First-principles data

HSE06+BSE predicts that the lithium silver fluoride Li2AgF3 (#164) has a binding energy of the lowest direct exciton of 1.792 eV and an energy of the lowest bright exciton of 3.360 eV.
hybrid DFT (HSE06) predicts that the copper niobium oxide CuNbO3 (#12) has a calculated band gap of 2.23 eV. In the lab, CuNbO3 (C2/m) shows a band gap of 2.0 eV (monoclinic).
DFT (r2SCAN) predicts that L12 Co3Ti (+3% biaxial strain in the (110) plane) (remark: doubtful) has a calculated band gap of 0.00 eV.
hybrid DFT (HSE06) gives NbW2Te6 (Cm) a calculated band gap of 0.00 eV.